gaseous tricarbonyl(methylcyclopentadienyl)manganese (Mn(MeCp)(CO)3), Mn atom (bonded to 8 C), free molecule; PBEsol ΔSCF on r2SCAN+rVV10 geometries (remark: its lab check passed, but lacked some of these elements; its calibration, in a metal, may not carry over; less sure for a transition metal in a compound); core-level Mn 2p3/2 binding energy (from the vacuum level, calibrated to one measured line): 646.18 eV